DFT results

Task: estimate the DFT (PBEsol) result for Ti substituting for V in MnV2O4 (I41/amd) (1 in 8) (remark: not the ground state).
Answer: substitution energy -1.9 eV

Task: estimate the DFT (PBEsol) result for Ca_{Mg} in MgSc3Ni2 (No. 123) (11.1% Ca-doped).
Answer: density of states within about 0.4 eV of the Fermi level 0.797 states/eV per atom

Q: What does r²SCAN+D3(BJ) give for ScTaO4 (No. 10)?
A: The mean spacing of the layers is 4.570 Å.

Task: estimate the r2SCAN meta-GGA result for VMo2CrN4 (11-20) (No. 187) (5.5-Å-thick slab).
Answer: mean distance to the nearest neighbour 1.962 Å, distance between the film's outermost nuclei 4.043 Å and shortest distance between two atoms 1.893 Å

Q: What does r²SCAN+D3(BJ)-ATM give for In_{Al} in Ca3Al2Si2 (No. 12) (on 1 of 10 sublattice sites) (remark: doubtful: it includes the strain energy of another functional's geometry)?
A: The substitution energy is 0.0 eV.

Task: estimate the r2SCAN meta-GGA result for Pt2Pd8Sn (C2/m).
Answer: calculated band gap 0.0 eV

Task: estimate the HSE06 hybrid DFT result for FrCuCl3 (No. 15) (remark: doubtful).
Answer: calculated widest gap near the Fermi level 2.769 eV

Task: estimate the TPSS result for Pd2Ni2GeTi (No. 99) (remark: doubtful: the average over energy may be far from the value at the Fermi level itself, and can even change the other way).
Answer: density of states within about 0.4 eV of the Fermi level 0.569 states/eV per atom

Task: estimate the LDA (VWN) result for YScPd (10-10) (No. 189) (18.3-Å-thick slab).
Answer: density of states within about 0.2 eV of the Fermi level 1.274 states/eV per atom

Q: What does r2SCAN meta-GGA give for NaLi4NBr2 (11-20) (No. 166) (9.5-Å-thick slab)?
A: The electron affinity is 1.8 eV.

Q: What does vdW-DF2 give for Li3LaAs2 (10-10) (No. 164) (14.9-Å-thick slab)?
A: The calculated smallest direct gap is 0.628 eV.

Q: What does r²SCAN+rVV10 give for Se_{P} in CsNaCuP (No. 11) (on 1 of 8 sublattice sites) (remark: doubtful)?
A: The substitution energy is -0.4 eV.

Q: What does r²SCAN+D3(BJ)-ATM give for Ca4AuZn (1 1 0) (No. 123) (10.3-Å-thick slab)?
A: The calculated band gap is 0.0 eV.

Q: What does DFT (PBEsol) give for V4Mo3 (0001) (No. 166) (18.6-Å-thick slab)?
A: The density of states within about 0.2 eV of the Fermi level is 0.898 states/eV per atom.

Task: estimate the DFT-LDA result for BaSr2FeO5 (Immm) (remark: doubtful: it includes the strain energy of another functional's geometry).
Answer: formation energy -2.8 eV/atom

Task: estimate the r²SCAN+rVV10 result for Ru3Ir2Ni (11-20) (No. 156) (8.1-Å-thick slab).
Answer: work function 4.7 eV